Simulation summary

SevenNet-0+D3(BJ) (machine-learned potential) predicts that In4B2P5As in P3m1 has a volume per atom of 20.2 A^3/atom.

PBEsol gives francium chromium selenide (FrCrSe$_{2}$) in R-3m, no. 166 a magnetic moment of 0.75 μ_B/atom.

LDA predicts that 4H-tin(IV) sulfide in P6$_{3}$mc, no. 186 (at a pressure of 8 GPa) has an optical transition energy (median) of 4.519 eV.

MACE-MPA-0 (machine-learned potential) predicts that La2Pd2Tl in P4/mbm has a c$_{44}$ of 29.89 GPa, a ν$_{VRH}$ of 0.316, a longitudinal wave velocity of the polycrystalline aggregate of 3.276 km s⁻¹, a S-wave velocity of the polycrystalline material of 1.700 km s⁻¹ and a Debye temperature derived from elastic moduli of 192.6 K.

OFR2 predicts that the Fe-Ni compound Fe$_{7}$Ni in Pmmm, no. 47 has an electronic DOS in a window of about ±0.2 eV centered on the Fermi energy of 0.738 states/eV per atom, a spin polarization around the Fermi energy of -37.13 % and a maximum local spin moment of 2.786 Bohr magnetons.

PBEsol predicts that normal spinel magnesium aluminum oxide has a calculated lowest direct band-gap energy E$_{dir}$ of 5.230 eV.

PET-OMat-S (machine-learned potential) predicts that vanadium nickel silicide (VNiSi$_{3}$) in Cmmm, no. 65 (remark: doubtful: it relaxed to a cell whose proportions differ from the given one's by over 8%) has a bulk modulus B$_{0}$ of 127 GPa.

HLE17 gives C14H8Se2 in P21/c (remark: doubtful) a hole effective mass (harmonic mean over directions) of 3.573 m_e.